With DFT (PBEsol), we obtain for ZnAu2Ni [I-4m2, tetragonal] a density of states within about 0.2 eV of the Fermi level of 0.368 states/eV per atom, a mean Fermi velocity of 7.193 10⁵ m/s, a Drude plasma energy (mean over directions) of 6.035 eV, a Drude plasma energy (in the basal plane) of 5.210 eV, a Drude plasma energy (along c) of 7.414 eV and a resistivity times mean free path, ρλ (mean over directions) of 10.49 10⁻¹⁶ Ω m².
With DFT (r2SCAN), we obtain for Pt [Im-3m] a density of states within about 0.2 eV of the Fermi level of 0.912 states/eV per atom, a mean Fermi velocity of 7.255 10⁵ m/s and an energy relative to the fcc structure of 103.8 meV/atom.
Calculations on CrNaCsCl6 [P312, trigonal] (same cell size and shape as CsNaMoCl6) with r2SCAN+rVV10 (remark: doubtful: the run may have ended in a false, metastable or unconverged electronic or spin state) yield a density of states within about 0.2 eV of the Fermi level of 0.919 states/eV per atom and a spin polarisation near the Fermi level of 86.88 %.
With hybrid DFT (HSE06), we obtain for Mo2AlRh [Cmmm] (remark: doubtful) a density of states within about 0.2 eV of the Fermi level of 0.452 states/eV per atom and a mean Fermi velocity of 6.047 10⁵ m/s.